Computed values

compound & space group & functional & remark & result & experiment \\
\hline
Dy$_4$O$_7$BCl & P2$_1$/c, No. 14 & DFT (r2SCAN) & 4f levels left out & computed band gap 5.33 eV & - \\
CrAlLi$_4$O$_6$ & C2, No. 5 & r2SCAN+U & - & site moments (Cr) 1.00 μB & - \\
SnCl$_4$·3H$_2$O & P2$_1$/c, No. 14 & r2SCAN+rVV10 & - & distance to the next valence band 0.00 eV & - \\
HfO$_5$S & C2/c, No. 15 & DFT (r2SCAN) & - & cohesive energy with spin-orbit coupling 5.72 eV/atom & - \\
VCu$_2$Ba$_2$F$_{12}$ & P$\bar{1}$, No. 2 & r2SCAN+U shifted to the HSE06 gap & - & refractive index at 589 nm (at 44° from c) 1.62; refractive index at 589 nm (at 39° from b) 1.64; refractive index at 589 nm (at 37° from a) 1.73 & - \\
HgKBrF$_2$ & P2$_1$/m, No. 11 & r2SCAN+rVV10 shifted to the HSE06 gap & - & refractive index at long wavelengths 1.72; electronic permittivity 2.97; refractive index at 589 nm 1.76; birefringence at long wavelengths 0.198; birefringence at 589 nm 0.224; Abbe number 25 & - \\
PdMo$_4$Zr$_9$ & P6$_3$/mmc, No. 194 & DFT (r2SCAN) & - & permittivity at 633 nm (ε1) -4.3; permittivity at 633 nm (ε2) 28 & - \\
Zn$_{16}$MgY$_2$ & R3m, No. 160 & DFT (r2SCAN) & - & interband ε2 (3 eV) 20; interband ε2 (5 eV) 5.1 & - \\
thortveitite (Sc$_2$Si$_2$O$_7$) & C2/m, No. 12 & DFT (r2SCAN) & - & mean Bader basin volume (Sc) 8.8 Å³; mean Bader basin volume (Si) 2.7 Å³; mean Bader basin volume (O) 14.8 Å³ & - \\
SnAg$_2$La$_8$ & C2/m, No. 12 & DFT (r2SCAN) & - & plasma frequency 2.45 eV; rms Fermi velocity 2.66 ×10⁵ m/s; resistivity times mean free path 23.2 ×10⁻¹⁶ Ω m²; lowest plasma frequency 1.95 eV; highest plasma frequency 2.81 eV; resistivity times mean free path along best axis 17.5 ×10⁻¹⁶ Ω m² & - \\
Ce$_2$LiO$_2$S$_2$ & C2/m, No. 12 & DFT (r2SCAN) & - & computed whole band gap of the insulating spin 1.70 eV & - \\
NbTa$_2$ZrB$_4$ & Pmm2, No. 25 & DFT (r2SCAN) & - & interband ε2 (3 eV) 15; interband ε2 (5 eV) 13 & - \\
Sn$_6$Mg$_7$La$_4$ & C2/m, No. 12 & DFT (r2SCAN) & - & plasma frequency 1.89 eV; rms Fermi velocity 3.07 ×10⁵ m/s; resistivity times mean free path 46.0 ×10⁻¹⁶ Ω m²; lowest plasma frequency 1.47 eV; highest plasma frequency 2.26 eV; resistivity times mean free path along best axis 34.3 ×10⁻¹⁶ Ω m² & - \\
C$_3$H$_5$BrCuN$_3$S & P2$_1$/c, No. 14 & r2SCAN+rVV10 & - & formation energy -0.12 eV/atom & - \\
Ga$_3$PdY$_3$ & C2/m, No. 12 & DFT (r2SCAN) & - & formation energy -0.83 eV/atom & - \\
C$_2$H$_9$FeNO$_7$P$_2$ & P$\bar{1}$, No. 2 & r2SCAN+U+rVV10 & - & mean Bader basin volume (N) 15.7 Å³; mean Bader basin volume (H) 3.5 Å³; mean Bader basin volume (Fe) 10.0 Å³; mean Bader basin volume (C) 9.3 Å³; mean Bader basin volume (P) 3.5 Å³; mean Bader basin volume (O) 15.9 Å³ & - \\
Sc2VGaN & P4/mmm & DFT (r2SCAN) & - & permittivity at 633 nm (ε1) 14; permittivity at 633 nm (ε2) 23 & - \\
Mn2F7 & P-1 & r2SCAN+U+rVV10 & - & elastic constant (C24) 0.7 GPa; elastic constant (C25) -1.9 GPa; elastic constant (C26) -4.2 GPa; elastic constant (C34) -1.4 GPa; elastic constant (C35) 0.3 GPa; elastic constant (C36) 1.6 GPa & - \\
PbPuV2O8 & C2/m & DFT (r2SCAN) & - & computed band gap 1.16 eV & - \\
Ga$_2$Pd$_2$YCa & P$\bar{3}$m1, No. 164 & DFT (r2SCAN) & - & interband ε2 (3 eV) 5.9; interband ε2 (5 eV) 5.9 & - \\
RuCs$_2$Br$_6$ & I4/mmm, No. 139 & hybrid DFT (HSE06) & - & computed band gap 1.67 eV & - \\
Ba$_3$In$_2$As$_4$O$_{16}$ & P2$_1$/c, No. 14 & DFT (r2SCAN) & - & electron mass (along b) 0.41 m_e; electron mass (at 19° from the normal to the ab plane) 0.42 m_e; electron mass (at 19° from a) 0.47 m_e & - \\
SrCO$_3$ & P2$_1$/m, No. 11 & r2SCAN shifted to the HSE06 gap & - & refractive index at long wavelengths 1.62; electronic permittivity 2.63; refractive index at 589 nm 1.63; birefringence at long wavelengths 0.174; birefringence at 589 nm 0.182; Abbe number 69 & SrCO3 (Pnma): refractive index 1.61 (at 589 nm); SrCO3 (strontianite, Pnma): size of the birefringence 0.15 (single crystal, at 589 nm) \\
CdHPO$_3$ & R$\bar{3}$, No. 148 & hybrid DFT (HSE06) & - & computed band gap 5.30 eV & - \\
LaSrTe$_2$ & P$\bar{3}$m1, No. 164 & r2SCAN+rVV10 & - & states at the Fermi level 0.39 per eV per atom & - \\
W$_2$AgSrO$_8$ & P$\bar{1}$, No. 2 & DFT (r2SCAN) & - & elastic constant (C24) -22.3 GPa; elastic constant (C25) -18.5 GPa; elastic constant (C26) -7.6 GPa; elastic constant (C34) -7.9 GPa; elastic constant (C35) 13.6 GPa; elastic constant (C36) -10.6 GPa & - \\
Li3BaCrN3 & R-3 & DFT (r2SCAN) & - & magnetic moment 0.00 μB/atom & - \\
ZnNiSi & P4/nmm, No. 129 & DFT (r2SCAN) & - & interband ε2 (3 eV) 8.5; interband ε2 (5 eV) 8.2 & - \\
Li2PbTeO6 & R3 & DFT (r2SCAN) & - & energy above hull 9 meV/atom; cohesive energy 3.99 eV/atom; density 6.77 g/cm³; formation energy with spin-orbit coupling -1.426 eV/atom & - \\
calcite-type ZnCO$_3$ & - & r2SCAN shifted to the HSE06 gap & - & refractive index at long wavelengths 1.76; electronic permittivity 3.10; refractive index at 589 nm 1.78; birefringence at long wavelengths 0.206; birefringence at 589 nm 0.216; Abbe number 61 & refractive index 1.7, size of the birefringence 0.225 (smithsonite, at 589 nm) \\
AlIn$_4$Ag$_3$Sr$_2$ & P$\bar{4}$m2, No. 115 & DFT (r2SCAN) & - & mean Bader basin volume (Sr) 21.0 Å³; mean Bader basin volume (Ag) 26.5 Å³; mean Bader basin volume (In) 27.8 Å³; mean Bader basin volume (Al) 19.4 Å³ & - \\
NiSbO$_2$ & R$\bar{3}$m, No. 166 & r2SCAN+U & - & resistivity times mean free path along worst axis 58.1 ×10⁻¹⁶ Ω m² & - \\